Simulation summary

Within PBE, the (100) surface of TiO2-II (Pbcn) (4.6 Å film) is found to have a valence band maximum below the vacuum level of 7.91 eV. As measured, TiO2 (phase not stated) has an ionisation energy of 7.3 eV.
an alumina(11-20) slab (R3m, #160) (9.1 Å film) was studied in PBE, where its valence band maximum below the vacuum level equals 6.57 eV.
Within PBEsol, the (11-20) surface of CdZnSe2 (P3m1) (6.3 Å film) is found to have a valence band maximum below the vacuum level of 5.90 eV.
Within PBE, an ordered GaAs0.8Sb0.2(11-20) slab (R3m, #160) (6.2 Å film) is found to have a valence band maximum below the vacuum level of 4.92 eV.
a Sc2GaN3(010) slab (Immm, #71) (8.9 Å film) was studied in revPBE, where its valence band maximum below the vacuum level equals 3.91 eV.
Within r2SCAN, a Cd2HgSTe2(010) slab (Imm2, #44) (6.7 Å film) is found to have a valence band maximum below the vacuum level of 5.40 eV.
a chalcopyrite silver aluminum selenide(110) slab (4.2 Å film) was studied in HSE06@PBE, where its valence band maximum below the vacuum level equals 6.80 eV.
Within r2SCAN, a freestanding sheet of cadmium iodide (under +1% of biaxial strain in its plane) is found to have a valence band maximum below the vacuum level of 6.65 eV.